Calculated properties

PET-OMAD-S (machine-learned potential) predicts that La2PtAgGe2 in P-6m2 has a stiffness matrix element C44 of 34.71 GPa.
PET-MAD-S 1.6 (machine-learned potential) gives HfTiC2 in P4/mmm a stiffness matrix element C44 of 160.0 GPa, a Poisson's ratio (Hill) of 0.186, an isotropic aggregate V_P of 7.093 km s⁻¹, an aggregate shear-wave velocity V_S of 4.406 km s⁻¹ and an elastic Debye temperature θ_D of 641.9 K.